Simulation summary

Formula, Space group, System, Theory, Formation enthalpy [eV/atom], measured
Cd3Ag3Y2, No. 160, -, r²SCAN+rVV10, -0.30, -
Zr3Si, P42/n, -, GGA-PBEsol, -0.61, "formation enthalpy = -52 kcal/mol, or -0.564 eV/atom (single crystal, 298.15 K)"
PbPdGd, No. 189, -, r²SCAN, -0.78, -
Mo3InSe3, No. 176, -, r²SCAN, -0.52, -
SnMgK2Te4, No. 121, -, HSE, -0.87, -
Al4Au6Ca, No. 187, -, r²SCAN, -0.50, -
Ga2Mn4Tc3, No. 2, -, r²SCAN, -0.15, -
Cs2N2O5, No. 46, -, r²SCAN, -1.03, -
SnLaO, No. 129, treated as non-magnetic, r²SCAN, -2.36, -
Mn6Ba7O19, No. 12, -, r²SCAN, -2.65, -
MnLaSbO, No. 129, -, r²SCAN+rVV10, -2.04, -
Co15Ti2Y2, No. 166, -, r²SCAN, -0.12, -
Hf3B4, No. 71, -, GGA-PBEsol, -0.91, -
La10Sn4O3, I4/mmm, -, r²SCAN, -1.59, -
WC-type ZrSe, -, -, r²SCAN, -1.55, -
BiHoSe3, No. 62, -, r²SCAN+rVV10, -1.25, -
Hf5K4O12, No. 164, -, r²SCAN, -3.24, -
LiNbO3-type ZnSnO3, R3c, -, r²SCAN, -1.74, -
Au4SrK2, No. 166, -, r²SCAN+rVV10, -0.44, -
HgAg2SiSe4, No. 82, -, r²SCAN, -0.32, -
SnRu3Hf3As2, No. 189, -, r²SCAN, -0.74, -
Ru3MnBa12O28, No. 1, -, r²SCAN, -2.02, -
Li7Ti7Nb5O30, P3, -, r²SCAN+rVV10, -2.99, -
Ga3ZnON3, No. 1, -, HSE, -0.77, -
aluminum trifluoride, No. 63, -, r²SCAN, -3.86, "AlF3 (hexagonal, R-3c): formation enthalpy = -1510.4 kJ/mol (298 K)"
In2SnSe4, Fddd, -, r²SCAN+rVV10, -0.57, -
antiperovskite AlLa3N, No. 221, -, r²SCAN, -0.89, -
In3ZnZr2, No. 65, -, r²SCAN, -0.40, -
CuCs3S2, No. 167, -, r²SCAN, -1.09, -
MgPt5, Cmmm, -, r²SCAN, -0.44, -
L21 AlTaCo2, -, -, r²SCAN, -0.50, -
AuPdDySi2, No. 119, -, r²SCAN, -0.81, -